Calculations on Hf substituting for Sc in ScRuNiZn in F-43m (1 in 8) with r2SCAN meta-GGA yield a substitution energy E_sub of -0.52 eV.
With HSE06+D3(BJ), we obtain for fluorine at the oxygen position in MoOCl4 in I4 (1/4 substitution) (remark: doubtful: it includes the strain energy of another functional's geometry) a substitution energy E_sub of -0.14 eV.
Calculations on Ag substituting for Rh in Fe5RhPt2 in I4/mmm (1 in 4) with DFT (PBEsol) yield a substitution energy E_sub of 0.95 eV.
With DFT (PBEsol), we obtain for phosphorus at the boron position in Pd6Ba2BAs in R-3m (1/4 substitution) a substitution energy E_sub of -1.11 eV.
Calculations on Sn substituting for Ga (site 1 of 3) in Ga3Al3AsSb5 in Pm (1 in 6) with DFT (PBEsol) (remark: doubtful) yield a substitution energy E_sub of 0.78 eV.
With PET-OMAD-S (machine-learned potential), we obtain for bismuth at the titanium position in D019 InTi3 in P6_3/mmc (1/18 substitution) a substitution energy E_sub of 0.56 eV.
With r2SCAN meta-GGA, we obtain for antimony at the boron position in chalcopyrite CuBS2 (1/8 substitution) a substitution energy E_sub of 3.35 eV.
Calculations on Mo substituting for Sc in Sc2SbTe in R-3m (1 in 14) with HSE06 hybrid DFT yield a substitution energy E_sub of 3.88 eV.
With r2SCAN meta-GGA, we obtain for titanium at the aluminum position in A15 AlMo3 (1/8 substitution) a substitution energy E_sub of 0.87 eV.
Calculations on tin at the aluminum position (site 2 of 3) in Al4AgAu3La2 in C222 (1/12 substitution) with DFT (PBEsol) yield a substitution energy E_sub of 0.26 eV.
Calculations on Tl substituting for Al in V7Al in R-3m (1 in 4) with DFT-LDA (remark: doubtful: it includes the strain energy of another functional's geometry) yield a substitution energy E_sub of 1.60 eV.
Calculations on Sb substituting for Nb in Ta2NbMoSe8 in P-6m2 (1 in 4) with rVV10 yield a substitution energy E_sub of 3.56 eV.
With DFT (PBEsol), we obtain for vanadium at the gold position in L12 CuAu3 (1/24 substitution) a substitution energy E_sub of 0.37 eV.
With PET-MAD-S 1.6 (machine-learned potential), we obtain for tantalum at the tungsten position in W4ZrO12 in I4/mmm (1/8 substitution) a substitution energy E_sub of -2.81 eV.
Calculations on aluminum at the tin position in SnTe2 in P6_3mc (1/8 substitution) with r²SCAN+SOC (remark: doubtful: it includes the strain energy of another functional's geometry) yield a substitution energy E_sub of -0.42 eV.
Calculations on silver at the sodium position in Na2K2SeTe in P4mm (1/8 substitution) with DFT-LDA (remark: doubtful: it includes the strain energy of another functional's geometry) yield a substitution energy E_sub of 1.37 eV.
Calculations on carbon at the nitrogen position (site 2 of 7) in AlSc5YN7 in Cm (1/14 substitution) with r2SCAN meta-GGA yield a substitution energy E_sub of 3.89 eV.
With OFR2, we obtain for cadmium at the lead position (14-fold site) in Pb3Li8 in C2/m (1/9 substitution) (remark: doubtful: it includes the strain energy of another functional's geometry) a substitution energy E_sub of 0.55 eV.
With r2SCAN meta-GGA, we obtain for bismuth at the antimony position in InCdSbTe in R3m (1/7 substitution) a substitution energy E_sub of 0.38 eV.
With r2SCAN meta-GGA, we obtain for manganese at the copper position (site 1 of 2) in InCu6Ag in P-6m2 (1/18 substitution) a substitution energy E_sub of 0.06 eV.
Calculations on copper at the palladium position (6-fold site) in Pd3MgO6 in Cmmm (1/12 substitution) with HSE06 hybrid DFT (remark: doubtful: it includes the strain energy of another functional's geometry) yield a substitution energy E_sub of 1.29 eV.
With HSE06 hybrid DFT, we obtain for Ge substituting for As in Rb2NaAs in P63/mmc (1 in 8) (remark: doubtful: it includes the strain energy of another functional's geometry) a substitution energy E_sub of 2.12 eV.
With PET-MAD-S 1.6 (machine-learned potential), we obtain for potassium at the barium position in Bi3PtBa in P1 (1/6 substitution) a substitution energy E_sub of 1.36 eV.
Calculations on scandium at the titanium position in GaTiMg2 in P4/mmm (1/8 substitution) with PET-OMat-S (machine-learned potential) yield a substitution energy E_sub of -0.47 eV.